DFT results

formula & space group & case & functional & result & experiment \\
\hline
Pd3Se4 & Fd-3m & - & r2SCAN+rVV10 & net magnetic moment μ 0.00 μB per atom & - \\
YAu4Si2 & Cmmm & (010) facet & RPBE & E_ads(N) from RPBE 1.55 eV & - \\
In4Sn3O12 & P-1 & - & r2SCAN+rVV10 & E_f -1.90 eV per atom & - \\
CaMnTeO6 & P312 & - & r2SCAN+U & largest atomic magnetic moment 2.61 μ_B; spontaneous magnetization 0.00 T; ferromagnetic stabilization energy relative to the lowest competing magnetic order -1 meV per magnetic atom & - \\
LiNpSb2 & P4/nmm & - & r2SCAN+rVV10 & calculated band-gap energy 0.00 eV & - \\
V6PdGa & Pm-3 & - & DFT-r2SCAN & E_f -0.20 eV per atom & - \\
NaAlPo2 & Ibam & spin-restricted & r2SCAN+rVV10 & mass per unit volume 6.24 g/cm^3; energy of cohesion 3.02 eV per atom & - \\
NaCl-type dysprosium phosphide & - & - & DFT-r2SCAN & mass per unit volume 7.07 g/cm^3; ΔE vs. competing phases -272 meV per atom; D(EF) 0.08 per eV per atom & density = 7.107 g/cm³ (X-ray) \\